DFT results

sX-LDA run on HfPtO4 (space group No. 65), initially P2/m finished: calculated smallest direct gap = 2.087 eV
r2SCAN meta-GGA run on In3GaAsSb3 (space group No. 160), under biaxial strain of +1.6% in the (10-10) plane finished: energy relative to the unstrained cell = 4.437 meV/atom, mean in-plane stress, positive in tension = 1.436 GPa
LAK run on Cd3HgS3Se (space group No. 123) finished: energy of formation = -0.53 eV per atom
TASK run on AuInSTe (space group No. 160) finished: density of states within about 0.2 eV of the Fermi level = 0.207 states/eV per atom